First-principles data

r²SCAN run on CoPdGeSi (space group Pm, no. 6) finished: calculated band gap E_g = 0.00 eV